Simulation summary

Compound & Space group & System & Functional & Remark & Lowest optical phonon frequency at Γ (imaginary shown as negative) [cm⁻¹] \\
\hline
AsB$_{7}$N$_{6}$ & I$\bar{4}$m2 & - & SevenNet-l3i5 (machine-learned potential) & doubtful: it relaxed to a cell whose proportions differ from the given one's by over 8% & 120.2 \\
InAlSb2 & P-4m2 & - & GGA-PBEsol & - & 47.02 \\
AgHf$_{2}$ & I4/mmm & (001)-plane biaxial strain: -1.5% & AM05 & doubtful: differences from other cells or methods may come from unequal k-meshes, smearings or other settings & 112.0 \\
PtSe$_{2}$ & - & two-dimensional crystal & GGA-PBE & - & 170.3 \\